Computed values

Compound  Symmetry  Functional  Result
Ag4Y2Zn3  Fmmm  DFT-r2SCAN  resistivity–mean free path product along the worst axis 16.0 ×10⁻¹⁶ Ω m²
In3La3Mg  C2/m  DFT-r2SCAN  resistivity–mean free path product along the worst axis 76.9 ×10⁻¹⁶ Ω m²; transport spin polarization P_t 3 %